wurtzite InN (P63mc), -1% biaxial strain in the (10-10) plane | GFN1-xTB (tight binding) | lowest optical phonon frequency at Γ (imaginary shown as negative): 66.87 cm^-1